Simulation summary

At the PET-OMat-S (machine-learned potential) level, CuHgTa (P4/nmm, #129) shows a cell volume per atom of 17.7 Å^3/atom.

According to HISS, La8Sc2Sb2SeS3 (C2/m) has a cell volume per atom of 30.0 Å^3/atom.

According to PBEsol, Ca$_4$ClPS$_2$ (I4/mmm, #139) has a cell volume per atom of 23.1 Å^3/atom.

According to PBEsol, GaS$_4$V (Pnc2, #30) has a cell volume per atom of 17.2 Å^3/atom.